DFT results

r2SCAN gives Mn2Co2Ir2AlSi [P-4m2] a mean Bader effective charge Q_B of Mn of 0.78 e, a mean Bader effective charge Q_B of Co of -0.20 e, a mean Bader effective charge Q_B of Ir of -2.01 e, a mean Bader effective charge Q_B of Al of 2.09 e and a mean Bader effective charge Q_B of Si of 0.77 e.
r2SCAN predicts that Ca2Zn3Al4Sn [P-4m2] has a V/N of 20.4 Å³ per atom.